Calculated properties

r2SCAN-D4//ωB97X-D3(BJ) run on gas-phase dissociative ionization e⁻ + SiMe3(OMe) → SiMe2(OMe)⁺ + CH3 + 2 e⁻ (remark: not checked against measurements) finished: thermodynamic threshold energy at 0 K = 9.73 eV
PBEsol run on rutile TiO₂ with 1 Ti replaced by Al and 1 interstitial hydrogen in a supercell of 8 formula units, (001) film, 0% biaxial misfit strain, most stable of the configurations tested, P1 phase, ideal rutile frame with a ≤ b, mechanically clamped single domain at 0 K (remark: the same calculation in r2SCAN+rVV10 missed its lab check; undoped rutile TiO2 comes out much too soft) finished: smallest principal component of the static permittivity tensor = 79.9, median eigenvalue of the static permittivity tensor ε_s = 94.9, highest principal value of the static permittivity tensor = 185
ωB97M-V//ωB97X-D3(BJ) run on gas-phase dissociation Mg(OH)(OtBu)⁺ → Mg(OtBu) + OH⁺ (remark: not checked against measurements) finished: dissociation energy at 0 K = 8.87 eV
r2SCAN+rVV10 run on t-BaTiO₃(001) (space group P4mm) between Ni-terminated NiAl(001) electrodes in short circuit, 16 cation planes thick, ending in TiO2 below and BaO above, CsCl-type NiAl strained to fit the film, abrupt single-domain model, polarized toward the top interface, planes counted from the interface that the polarization points away from (remark: not checked against measurements) finished: DOS at the Fermi level in cation layer 13 = 0.00084 per eV per cation, DOS at the Fermi level in cation layer 14 = 0.00025 per eV per cation, DOS at the Fermi level in cation layer 15 = 0.012 per eV per cation, DOS at the Fermi level in cation layer 16 = 0.024 per eV per cation
r2SCAN with semicore states run on amorphous In-Ga-O with In:Ga = 3:1, O atom (bonded to 3 In and 1 Ga at 1.92 to 2.39 Å), defect-free quenched configuration #1 (remark: such values missed their lab check; a learned potential made the glass) finished: C_Q(¹⁷O) = 4.28 MHz
scalar-relativistic PBE0 run on isolated neutral O–Sr atom pair, lowest-lying state found, unrestricted orbitals (remark: unlike r2SCAN's) finished: 2M_S at R = 0.5 Å = 0.00
RPBE on r2SCAN geometries run on W (space group Im-3m, #229), substitutional Ru on the W site at the maximum of the generalized stacking fault energy (GSFE) curve for 1/2[1-11] slip on the (110) plane (remark: not checked against measurements) finished: E_seg at the site nearest the fault plane, negative for binding = -0.715 eV
PBEsol run on lutetium nickel germanide LuNi₂Ge₂ (space group I4/mmm, #139) (remark: not checked against measurements) finished: Sharvin conductance per unit area through the (001) plane = 0.804 ×10¹⁵ S/m², Sharvin conductance per unit area through the (100) plane = 0.650 ×10¹⁵ S/m², Sharvin conductance per unit area through the (110) plane = 0.629 ×10¹⁵ S/m², Sharvin conductance per unit area through the (101) plane = 0.698 ×10¹⁵ S/m², Sharvin conductance per unit area through the (111) plane = 0.658 ×10¹⁵ S/m², average Sharvin conductance per unit area over all plane orientations = 0.718 ×10¹⁵ S/m²
ωB97M-V/C-PCM//B3LYP-D4 run on Si–C bond-breaking reaction between H2O and the organosilicate low-k model compound Si(OH)₃-CH₃ in the aqueous phase, +3 explicit H2O, pure H2O, associative (remark: this method missed its lab check; in ωB97M-V/SMD it lies below a neighboring minimum, so is no barrier from that side) finished: Gibbs free energy of the first transition state (Si-O bond formation and 2 H transfers) relative to the separated reactants at 25 °C = 118.3 kJ mol⁻¹
ωB97M-V//ωB97X-D3(BJ) run on gas-phase ligand exchange SiH3N(CH3)2 + AlH3 → SiH4 + AlH2(N(CH3)2) finished: Eckart tunnelling factor κ at 100 °C for the highest TS = 1, Eckart tunnelling factor κ at 200 °C for the highest TS = 1, Eckart tunnelling factor κ at 300 °C for the highest TS = 1, Eckart tunnelling factor κ at 400 °C for the highest TS = 1
RPBE on rescaled r2SCAN geometries run on tantalum carbide TaC (space group Fm-3m, #225), V_C–O complex, O coordinated by 6 Ta, vacancy formation energy included, O referenced to O₂ gas and removed C to elemental C (remark: not checked against measurements) finished: E_sol (no ZPE) = -1.82 eV, ZPE-corrected solution energy (ZPE from r2SCAN) = -1.81 eV
transition-state theory on rev-vdW-DF2//r2SCAN+rVV10 run on a-Si₃N₄ with 4.3 NH₂/nm² and 4.3 NH/nm², reaction Mo(CO)6 → Mo(CO)5* + CO at a full inhibitor layer of hexafluoroacetylacetone (enol) (bound by Hhfac + NH2* → C5HO2F6* + NH3; 1.7 per nm²), less one molecule per cell,, in-plane cell area 1.16 nm², pressure of the gas 10 Pa (remark: not checked against measurements; its edge-sharing tetrahedra may be unusually reactive; one patch of a glass that a learned potential made; the slab has a lower form; with estimated vibrations) finished: log10(r_net / s⁻¹) per site at 150 °C, competing reactions neglected = -14.0, log10(r_net / s⁻¹) per site at 250 °C, competing reactions neglected = -11.4, log10(r_net / s⁻¹) per site at 350 °C, competing reactions neglected = -9.6
HISS run on near-interfacial V_O defect containing 2 added H atoms, a-HfO₂ on a-In₂O₃, 5.4 Å into the a-HfO₂ from interface 1 (remark: one site in one model; not checked against measurements) finished: passivation energy gain relative to 2 free H atoms (positive = bound), for charge +1 both with and without the added atoms = 4.14 eV, passivation energy gain relative to 2 free H atoms (positive = bound), for charge 0 both with and without the added atoms = 5.74 eV
HSE06 on r2SCAN geometries run on amorphous InGaZnO4 of low density (4.75 g/cm³), Zn atom (neighbours O at 1.91, 1.93, 2.00 and 2.02 Å; nearest metal Ga at 2.75 Å; 4.55 Å from the defect) at an O vacancy (charge +1; the missing O was bonded to 2 In and 1 Ga; nearest metals Ga at 1.8 Å, In at 2.1 Å, Zn at 3.3 Å, In at 3.5 Å and In at 3.7 Å) (remark: not checked against measurements; a learned potential made the glass; the isotropic part lacks core polarization; this form is never the stable one in HSE06) finished: ⁶⁷Zn Fermi contact coupling constant = 16.0 MHz, smallest-magnitude ⁶⁷Zn A-tensor principal component = 14.6 MHz, principal ⁶⁷Zn hyperfine coupling constant of intermediate magnitude = 15.5 MHz, largest-magnitude ⁶⁷Zn A-tensor principal component = 18.0 MHz
HSE06 run on cubic BAs, nickel substituting for boron (Ni_B), defect charge -1, spin magnetic moment 2 μ_B (remark: from a small supercell, whose images affect the defect strongly) finished: shortest Ni–As distance around Ni (×4) = 2.21 Å
rev-vdW-DF2 run on *Rh(CH₂CHCH) → *Rh + *CH₂CHCH on Rh(211) (remark: the saddle has no imaginary mode on a rigid slab) finished: transition-state Rh–C bond length for the bond being broken = 2.85 Å, net QTAIM charge on the adsorbate in the transition state = -0.29 e, zero-point vibrational energy correction to the forward reaction barrier = -0.03 eV